DFT results

Sc₂In₂AlN₅ (space group R3m, no. 160) by LDA (remark: doubtful: it includes the strain energy of another functional's geometry) => formation energy -1.19 eV atom⁻¹
BaRhCoP₂ (space group I-4m2, no. 119) by HSE06 => formation energy -0.87 eV atom⁻¹
LiYLuF7 (space group Amm2) by PET-MAD-S 1.6+D3(BJ) (machine-learned potential) => formation energy -4.03 eV atom⁻¹
Au4Sn3GeAs4 (space group P1) by PBEsol => formation energy -0.07 eV atom⁻¹
TiMoHfC₃ (space group P3m1, no. 156) by LAK (remark: doubtful: it includes the strain energy of another functional's geometry) => formation energy -0.20 eV atom⁻¹
ScBi2O4Br (space group P4/mmm) by PBEsol => formation energy -1.98 eV atom⁻¹
BaCaIn₂Al₂Te₈ (space group P422, no. 89) by r2SCAN => formation energy -0.96 eV atom⁻¹
W₂Ru₅Cu (space group Amm2, no. 38) by PET-OMAD-S (machine-learned potential) => formation energy 0.00 eV atom⁻¹
Cu₅Ga (space group Cmmm, no. 65) by SevenNet-0 (machine-learned potential) => formation energy -0.05 eV atom⁻¹
TiNb₃ (space group Fm-3m, no. 225) by PET-OMAD-S (machine-learned potential) => formation energy 0.03 eV atom⁻¹
In₂Al₂P₃Bi (space group Amm2, no. 38) by r2SCAN => formation energy -0.32 eV atom⁻¹
NiPtAu₈ (space group P4/m, no. 83) by rSCAN (remark: doubtful: it includes the strain energy of another functional's geometry) => formation energy 0.05 eV atom⁻¹
KRbMgZn₂Se₄ (space group Cm, no. 8) by AM05 (remark: doubtful: it includes the strain energy of another functional's geometry) => formation energy -0.98 eV atom⁻¹
MgHg₂Te₃ (space group Cmc2₁, no. 36) by HSE06 => formation energy -0.52 eV atom⁻¹
Li2In2TeSe3 (space group C2) by MACE-MPA-0 (machine-learned potential) => formation energy -0.83 eV atom⁻¹
MgHg₃O₄ (space group Cmcm, no. 63) by r2SCAN (remark: doubtful: it includes the strain energy of another functional's geometry) => formation energy -0.89 eV atom⁻¹
L12 Pt₃In by r2SCAN => formation energy -0.43 eV atom⁻¹
SrGaN (space group P4/nmm, no. 129) by r2SCAN+D3(BJ) => formation energy -0.77 eV atom⁻¹
Cd₂HgZnSTe₃ (space group Amm2, no. 38) by r2SCAN => formation energy -0.47 eV atom⁻¹
In3GaAlSb5 (space group R3m) by PBEsol => formation energy -0.08 eV atom⁻¹
Ta₂NiAu (space group P4mm, no. 99) by r2SCAN => formation energy -0.16 eV atom⁻¹
zinc fluorotitanate (space group Fm-3m, no. 225) by SevenNet-0+D3(BJ) (machine-learned potential) => formation energy -2.94 eV atom⁻¹
Cs₂NaZnF₆ (space group Fm-3m, no. 225) by r2SCAN => formation energy -2.62 eV atom⁻¹
Na2Li2SnO4 (space group C2/m) by MACE-MPA-0 (machine-learned potential) => formation energy -1.86 eV atom⁻¹
ZrTiPd (space group Cmcm, no. 63) by TM => formation energy -0.40 eV atom⁻¹
Zr8AgAuIn2 (space group C2/m) by MACE-MPA-0 (machine-learned potential) => formation energy -0.24 eV atom⁻¹
indium sesquitelluride (space group I4₁md, no. 109) by MS-B86bl => formation energy -0.33 eV atom⁻¹; vs measured: In2Te3 (F-43m): formation enthalpy -47.4 kcal/mol (298 K, combustion calorimetry)
RbLiMgO₂ (space group C2/m, no. 12) by r2SCAN+D3(BJ)-ATM (remark: doubtful: it includes the strain energy of another functional's geometry) => formation energy -2.15 eV atom⁻¹
Sn3Ge8Si (space group P3m1) by MS-PBEl (remark: doubtful: it includes the strain energy of another functional's geometry) => formation energy 0.10 eV atom⁻¹
TiIn₃N₄ (space group Pm, no. 6) by r2SCAN => formation energy -0.39 eV atom⁻¹
Ti3VGa2N2 (space group P3m1) by rev-vdW-DF2 (remark: doubtful: it includes the strain energy of another functional's geometry) => formation energy -1.22 eV atom⁻¹
BaInAu₂Zn (space group I-4m2, no. 119) by r2SCAN-L => formation energy -0.55 eV atom⁻¹